With HSE06@PBE, we obtain for the (10-11) surface of Li6TeO6 (lithium orthotellurate) (R-3, #148) (thickness t = 10.0 Å) an EA of 1.94 eV. Calculations on Co2FeLa4MnSi4 (I-42m, #121) with r²SCAN (remark: doubtful: it includes the strain energy of another functional's geometry) yield a mixing enthalpy with respect to P-4m2 La2MnCoSi2 and P-4m2 La2FeCoSi2 of -0.597 meV per atom. With GGA-PBE, we obtain for Cl substituting for Te (2-fold site) in CdHg2Te3 (C2) (8.33% Cl) a unit-cell edge length a of 7.978 Å, a unit-cell parameter b of 4.723 Å, a cell length c of 10.55 Å, a mean dopant–neighbour distance over the 2 closest atoms of 2.733 Å and a relative change in volume per atom of -3.281 %. With PBE+D3(BJ), we obtain for neutral selenium on the tungsten site in NbS2Se2W (P-6m2, #187) (periodic cell with 24 atoms) an electronic DOS in a window of about ±0.4 eV centered on the Fermi energy of 0.515 states/eV per atom.